Simulation summary

Formula & Symmetry & Functional & Magnetic moment [μB per atom] \\
\hline
Au2 Mg1 Y1 & Fm-3m & r2SCAN & 0.00 \\
Fe1 Ga1 O8 Sb2 & Pmmm & r2SCAN+U & 0.00 \\
B2 Os3 Y1 & P6/mmm & PBE & 0.00 \\
CsRaF3 & R3c & r2SCAN+rVV10 & 0.00 \\
K8 Sb3 & P-3m1 & r2SCAN & 0.09 \\
As1 F8 N1 & P1 & r2SCAN+D4 & 0.00 \\
Ba1 Sn1 & Cmcm & r2SCAN+rVV10 & 0.00 \\
K4Sb2Br3Cl9 & P-1 & HSEsol & 0.00 \\
Cs1 F5 Mn1 & Pnma & r2SCAN+U & 0.00 \\
manganese monobromide & P2_1/m & r2SCAN+U+rVV10 & 0.00 \\
PbFeO2F & P4mm & r2SCAN+U & 0.00 \\
Be2 Cr1 F2 O4 & P31m & r2SCAN+rVV10 & 0.00 \\
Br6 Hg1 Pb3 & P2_1/m & r2SCAN+rVV10 & 0.00 \\
Ba1 Mn2 Ni1 O6 & C2/m & PBE & 0.40 \\
vanadium monoxide & Pm-3m & PBE & 0.00 \\
Ba1 F8 Sc2 & C2/m & r2SCAN & 0.00 \\
Al3 Li1 Ni1 Sc1 & Cmcm & PBE & 0.00 \\
Mn2 Mo1 O6 V1 & P1 & r2SCAN+U & 0.70 \\
Co1 Li1 Mn1 Si1 & F-43m & PBE & 0.75 \\
Ba3TiTc2O9 & P4/mmm & r2SCAN & 0.00 \\
La2Al3SiH2 & Imm2 & r2SCAN & 0.00 \\
Cu2 Mg1 O2 & P4_12_12 & r2SCAN & 0.00 \\
Fe1 O8 S2 Tl1 & P-3 & r2SCAN & 0.00 \\
Fe3 Ru1 Si4 & R3 & r2SCAN & 0.51 \\